Calculated properties

Crystal, Symmetry, Case, Functional, Remark, Result, lab value
orthorhombic Cu2MgSiSe4, "Pmn2_1, orthorhombic", "Bi_Si center, site fraction 1/4", rMS-RPBEl, -, total spin moment m_s of the cell 0.981 μB; maximum local spin moment 0.108 μB, -
monoclinic Zn2HgTe3, "Pm, monoclinic", -, DFT-HSE06, -, calculated largest eigenvalue gap in the neighborhood of the Fermi level 1.244 eV; calculated gap between the highest occupied and lowest unoccupied levels 1.244 eV, -
Pt8Ni, I4/mmm, "(100) surface, 16.5 Å film", DFT-PBEsol, -, work function 5.33 eV, -
rhombohedral Ga8PAs4Sb3, "R3m, rhombohedral", "neutral Vac_Sb center (site 2 of 3), pure-element reservoirs, 48-atom supercell", r²SCAN+D3(BJ), doubtful: it includes the strain energy of another functional's geometry, ΔE_f 2.71 eV, -
tetragonal PdKCsH2(110) surface, "I4mm, tetragonal", 12.0 Å thick film, DFT-r2SCAN, -, ionisation energy 2.91 eV, -
hexagonal RhTiAs(10-10) surface, "P-62m, hexagonal", 22.3 Å thick film, r²SCAN+SOC, -, work function 3.91 eV, -
triclinic Hg2AgI5, "P1, triclinic", "neutral Vac_I center (site 4 of 5), 32-atom simulation cell", DFT-PBEsol, -, average outward relaxation of the first-neighbor shell around the defect 0.386 Å; largest displacement of a host atom 1.000 Å, -
hexagonal Sc2MgB6, "P6/mmm, hexagonal", -, DFT-HSE06, -, calculated E_gap 0.00 eV, -
litharge (PbO), -, "Na_Pb center, site fraction 1/16", r²SCAN+rVV10, -, lattice parameter a 3.980 Å; cell length c 4.965 Å; average distance from the dopant site to its 4 nearest neighbors 2.275 Å; per-atom volume change ΔV/V_0 -0.826 %, -
tetragonal Bi2Pd4Sr, "P4_2/mnm, tetragonal", -, DFT-PBEsol, -, volume per atom 20.8 Å^3/atom, -
Y3Zn9Al2, C2/m, "neutral Y vacancy (17-fold site), 28-atom cell", DFT-HSE06, -, electronic density of states near the Fermi level (within about 0.4 eV) 0.404 states/eV per atom, -
triclinic Ga3V2, "P-1, triclinic", -, DFT-PBEsol, -, electronic density of states near the Fermi level (within about 0.4 eV) 0.510 states/eV per atom, -
Nb3V3IrAu, R3, -, PET-OMat-S (machine-learned potential), -, bulk modulus K 195 GPa, -
Mg2MnI4Br2, C2/m, -, DFT (LDA), -, maximum local spin moment 4.222 μB, -
NaSnBr3, Cmc21, -, DFT (LDA), -, CBM effective mass 0.56 m_e, -
orthorhombic Fe3O4, "Amm2, orthorhombic", "Pb_Fe center (site 2 of 2), site fraction 1/18", BEEF-vdW, doubtful: it includes the strain energy of another functional's geometry, substitutional energy 2.03 eV, -
trigonal GaMnInF6(11-20) surface, "P312, trigonal", 10.9 Å thick film, DFT-r2SCAN, -, net spin moment 0.56 μB/atom, -
monoclinic BaN3Cl, "P2_1/m, monoclinic", "neutral N_Cl center, 30-atom simulation cell", DFT-r2SCAN, -, total spin moment m_s of the cell 2 μB; maximum local spin moment 1.812 μB, -
tetragonal Ni2SrSi2N, "I4/mmm, tetragonal", "Ba_Sr center, site fraction 1/5", DFT-HSE06, -, electronic density of states near the Fermi level (within about 0.4 eV) 0.257 states/eV per atom, -
orthorhombic Ga3In2P4As(100) surface, "Imm2, orthorhombic", 4.0 Å thick film, DFT-HSE06, -, electron affinity χ 3.52 eV, -
rutile MgF2, "P4_2/mnm, tetragonal", -, DFT-r2SCAN, -, bulk modulus K 105 GPa, "bulk modulus 97.1 GPa (rutile, single crystal, 298 K, isothermal, pressure derivative fixed at 5.1, high-pressure X-ray diffraction)"
CdAs2, I4122, -, DFT-HSE06, -, calculated largest eigenvalue gap in the neighborhood of the Fermi level 0.943 eV; calculated gap between the highest occupied and lowest unoccupied levels 0.943 eV, "band gap 1.0 eV (approximate value, crystalline)"
Co3Ga4, R-3m, "(0001) surface, 19.2 Å film", DFT-HSE06, -, calculated E_gap 0.00 eV, -
orthorhombic FeHf3N, "Cmcm, orthorhombic", "Al_Fe center, site fraction 1/6", SCAN+rVV10, -, electronic density of states near the Fermi level (within about 0.4 eV) 0.582 states/eV per atom, -
Rb2ZnGe, Cmcm, "neutral Zn vacancy, 32-atom cell", DFT-HSE06, -, calculated gap between the highest occupied and lowest unoccupied levels 0.000 eV, -
hexagonal AlCu2Ti(10-10) surface, "P6_3/mmc, hexagonal", 3.5 Å thick film, PET-OMAD-S (machine-learned potential), -, specific surface energy 2.34 J m-2, -
ScNiAlN, P4/nmm, "(100) surface, 8.3 Å film", DFT-HSE06, -, electronic density of states near the Fermi level (within about 0.2 eV) 0.338 states/eV per atom, -
rhombohedral AgRbF2, "R-3m, rhombohedral", -, MVS, -, CBM effective mass 1.07 m_e, -
monoclinic Ti3Se4(010) surface, "C2/m, monoclinic", 6.9 Å thick film, DFT-r2SCAN, -, specific surface energy 0.80 J m-2, -
tetragonal NiRu2Sc3, "P4/mmm, tetragonal", "Fe_Ni center, site fraction 1/4", DFT-HSE06, -, electronic density of states near the Fermi level (within about 0.4 eV) 0.364 states/eV per atom; spin polarisation of the electronic states near the Fermi level -3.15 %; total spin moment m_s of the cell 2.554 μB; maximum local spin moment 3.106 μB, -
kesterite-type ZnCu2GeS4, -, "P_Zn center, site fraction 1/5", DFT-PBEsol, -, substitutional energy 3.49 eV, -
triclinic Mo2Ti2C3, "P-1, triclinic", -, HISS+SOC, -, calculated E_gap 0.00 eV, -